Computed values

With PBEsol ΔSCF on r²SCAN geometries, we obtain for a Ta atom (bonded to 5 N at 2.18 to 2.30 Å, 1 O at 2.41 Å and 1 Ta at 2.81 Å; in the electrode's outer plane) in a stack of non-crystalline Al2O3 confined between the (001) faces of two TaN electrodes (remark: atoms' shifts narrowly missed their lab check; one small model of the interface; the stack has a lower, rebuilt form) a Fermi-referenced Ta 4f binding energy of the solid minus the vacuum-referenced value for TaF5 gas of -11.36 eV, a XPS binding-energy shift of Ta 4f referenced to the average line in the electrode's interior of -0.02 eV, an initial-state Ta 4f CLS (vs. electrode interior average) of -0.03 eV and a final-state term of ΔEB(Ta 4f) relative to the mean EB in the electrode interior of 0.01 eV.